Calculated properties

Nd6Mg23C (Fm-3m) by DFT-r2SCAN → states at the Fermi level per eV per atom of its element (Nd 5d) 1.62, states at the Fermi level per eV per atom of its element (C 2p) 0.15
Mo$_5$Ta$_3$ (P2/m) by DFT-r2SCAN → states at the Fermi level per eV per atom of its element (Ta 5d) 0.40, states at the Fermi level per eV per atom of its element (Mo 4d) 0.39
CLa$_2$MgSn (P4/mmm) by DFT-r2SCAN → states at the Fermi level per eV per atom of its element (La 5d) 0.14, states at the Fermi level per eV per atom of its element (La 4f) 0.042, states at the Fermi level per eV per atom of its element (Sn 5s) 0.002, states at the Fermi level per eV per atom of its element (Sn 5p) 0.10, states at the Fermi level per eV per atom of its element (C 2p) 0.26
Ca$_2$NiSn$_8$ (P4/mmm) by DFT-r2SCAN → states at the Fermi level per eV per atom of its element (Ca 3d) 0.22, states at the Fermi level per eV per atom of its element (Ni 3d) 0.47, states at the Fermi level per eV per atom of its element (Sn 5s) 0.075, states at the Fermi level per eV per atom of its element (Sn 5p) 0.28
AgGa$_2$In$_6$ (C2/m) by DFT-r2SCAN → states at the Fermi level per eV per atom of its element (Ag 4d) 0.053, states at the Fermi level per eV per atom of its element (In 5s) 0.11, states at the Fermi level per eV per atom of its element (In 5p) 0.28, states at the Fermi level per eV per atom of its element (Ga 4s) 0.095, states at the Fermi level per eV per atom of its element (Ga 4p) 0.28
HfScTi (P$\bar{6}$m2) by DFT-r2SCAN → states at the Fermi level per eV per atom of its element (Sc 3d) 0.52, states at the Fermi level per eV per atom of its element (Hf 5d) 0.65, states at the Fermi level per eV per atom of its element (Ti 3d) 0.92
Sn2GeAsP2 (Fmm2) by DFT-r2SCAN → states at the Fermi level per eV per atom of its element (P 3p) 0.15
BTaTi (Cmcm) by DFT-r2SCAN → states at the Fermi level per eV per atom of its element (Ti 3d) 1.15, states at the Fermi level per eV per atom of its element (Ta 5d) 1.08, states at the Fermi level per eV per atom of its element (B 2p) 0.14
Br$_4$Fr$_8$I$_3$ (C2/m) by r2SCAN+rVV10 → states at the Fermi level per eV per atom of its element (I 5p) 0.011, states at the Fermi level per eV per atom of its element (Br 4p) 0.010
AlGa$_6$Mg$_{12}$ (R$\bar{3}$) by DFT-r2SCAN → states at the Fermi level per eV per atom of its element (Ga 4s) 0.11, states at the Fermi level per eV per atom of its element (Ga 4p) 0.48, states at the Fermi level per eV per atom of its element (Al 3p) 0.46
Al$_5$Ba$_2$Mg$_{12}$ (R$\bar{3}$m) by DFT-r2SCAN → states at the Fermi level per eV per atom of its element (Ba 5d) 0.54, states at the Fermi level per eV per atom of its element (Al 3p) 0.41
NbPTa$_2$ (Cmcm) by DFT-r2SCAN → states at the Fermi level per eV per atom of its element (Ta 5d) 0.43, states at the Fermi level per eV per atom of its element (Nb 4d) 0.60, states at the Fermi level per eV per atom of its element (P 3p) 0.055